Q: What does PBEsol ΔSCF on r²SCAN+rVV10 geometries give for an Al atom (bonded to 3 O and Al of the surface) of the adsorbed product of the step O-H* + (O)2AlCl* → (O)3Al* + HCl (earlier: AlCl3 monomer binds at O-H and loses Cl as HCl, then the grafted group loses Cl as HCl to another O-H) on (0001)-oriented α-Al2O3 with its surface hydroxylated to 15.3 bridging OH per nm² (coverage 0.73 × 10¹⁴ cm⁻²) (remark: not checked against measurements; the product may have lower forms)?
A: The Al 2p3/2 XPS peak shift in binding energy, referenced to Al with 3 bonded Cl neighbours in AlCl3 vapour is -5.18 eV.

Q: What does PBEsol ΔSCF on r²SCAN+rVV10 geometries give for a surface Al atom (bonded to 6 Ru and 4 Al, and to Zr of the adsorbate; level with the adsorbate-free surface's top heavy atom) beside intact adsorbed Zr(NMe2)4 on bare RuAl(110) (coverage 1.00 per nm²) (remark: its lab check passed, but had no case like this)?
A: The ΔEB(Al 2p3/2) relative to the substrate line is 0.23 eV.

Task: estimate the RPBE ΔSCF on r²SCAN+rVV10 geometries result for a surface Al atom (bonded to 6 Ni and 4 Al, and to Zn of the adsorbate; level with the adsorbate-free surface's top heavy atom) beside reacted ZnMe2 (split into CH3Zn (on Al and Ni) and CH3 (on Al and Ni)) on bare NiAl(110) (coverage 1.08 per nm²) (remark: its lab check passed, but had no case like this; other products may be lower).
Answer: ΔEB(Al 2p3/2) relative to the substrate line -0.10 eV